Computed values

With r2SCAN meta-GGA, we obtain for SrAg(SO₄)₂ (space group No. 2) a square root of the a-axis mean-square displacement of Ag at 298 K of 0.087 angstrom, a u_rms(Ag) along b at 298 K of 0.099 angstrom, an Ag c-axis RMS displacement at 298 K of 0.101 angstrom, a square root of the a-axis mean-square displacement of Sr at 298 K of 0.106 angstrom, a u_rms(Sr) along b at 298 K of 0.116 angstrom and a Sr c-axis RMS displacement at 298 K of 0.113 angstrom.

With r2SCAN+rVV10, we obtain for Ag₂CdSiTe₃S (space group No. 8) a square root of the a-axis mean-square displacement of Ag at 298 K of 0.198 angstrom, a u_rms(Ag) along b at 298 K of 0.202 angstrom, an Ag c-axis RMS displacement at 298 K of 0.194 angstrom, a square root of the a-axis mean-square displacement of Cd at 298 K of 0.157 angstrom, a u_rms(Cd) along b at 298 K of 0.147 angstrom and a Cd c-axis RMS displacement at 298 K of 0.167 angstrom.

Calculations on Cu₂CdSnTe₃S (space group No. 8) with r2SCAN+rVV10 yield a square root of the a-axis mean-square displacement of Sn at 298 K of 0.112 angstrom, a u_rms(Sn) along b at 298 K of 0.110 angstrom, a Sn c-axis RMS displacement at 298 K of 0.105 angstrom, a square root of the a-axis mean-square displacement of Te at 298 K of 0.115 angstrom, a u_rms(Te) along b at 298 K of 0.111 angstrom and a Te c-axis RMS displacement at 298 K of 0.113 angstrom.

With GW (G0W0@r2SCAN), we obtain for ErPtSb (space group No. 216) (remark: 4f levels left out) a calculated Eg^dir of 0.41 eV.

With HSE06 + SOC, we obtain for SrZrSe₃ (space group No. 62) an undoped a-axis Seebeck coefficient at 300 K of 640 μV/K and a Sb (undoped, 300 K) of -206 μV/K.

Calculations on HfZrW4 (space group F-43m) with r2SCAN meta-GGA yield a lowest plasmon energy of 12.14 eV.

Calculations on SrGa₂B₂O₇ (space group No. 63) (T = 300 K) with r2SCAN meta-GGA yield a heat-capacity-weighted mean anharmonic linewidth relative to frequency (%) of 2.5.

Calculations on Bi₄GeTe₇ (space group No. 164) with HSE06 + SOC yield a thermopower S (undoped, T = 600 K) of 17 μV/K and a thermopower S (undoped, T = 900 K) of 10 μV/K.

With r2SCAN with HSE06 band edges, we obtain for F on O's site in AgZnVO4 (space group I-4) a trap depth Ec − Et (0/+) of 1.05 eV and a trap depth Ec − Et (-/0) of 0.13 eV.

With r2SCAN with HSE06 band edges, we obtain for a substitutional Li impurity at the Mg site in SrLaMgTaO₆ (space group No. 7) (Δμ at the growth limit of lowest defect ΔHf) (remark: further charges may be stable) a formation energy in the +2 charge state with the Fermi level at the valence band maximum of -0.24 eV.

With HSE06 + SOC, we obtain for holes in tsumoite (BiTe) a Seebeck coefficient α for a doping density of 1e+18/cm³ at 600 K of 6 μV/K and a Seebeck coefficient α for a doping density of 1e+21/cm³ at 600 K of 13 μV/K.

Calculations on FeCoNi6 (space group P4/mmm) with r2SCAN + SOC yield a μ_orb of Fe (spins ∥ c) of 0.050 Bohr magnetons, a μ_orb of Co (spins ∥ c) of 0.071 Bohr magnetons, a Fe orbital moment for magnetization along the a axis of 0.053 Bohr magnetons and a Co orbital moment for magnetization along the a axis of 0.079 Bohr magnetons.

With HSE06 hybrid DFT, we obtain for K₃Fe₂Br₈ (space group No. 2) a highest Fe on-site moment magnitude within atom-centered spheres of 4.04 Bohr magnetons and a highest Br on-site moment magnitude within atom-centered spheres of 0.17 Bohr magnetons.

Calculations on NpO₂F₂ (space group No. 166) with r2SCAN+rVV10 yield a total magnetic moment per atom of 0.20 Bohr magnetons per atom.

With r2SCAN meta-GGA, we obtain for La₂RhAl₄Ge₂ (space group No. 139) an energy above the convex hull of 3 meV atom⁻¹, an energy of cohesion of 4.76 eV atom⁻¹, a D(EF) of 0.34 per eV per atom and a bare electronic specific heat coefficient γ of 7.29 mJ/(mol K²).

Calculations on Hf₃Co₂Ir (space group No. 123) with r2SCAN meta-GGA yield a magnitude of e²qQ/h at the Ir site of 300 MHz and a position of the highest-frequency peak in the iridium NQR spectrum of 150 MHz.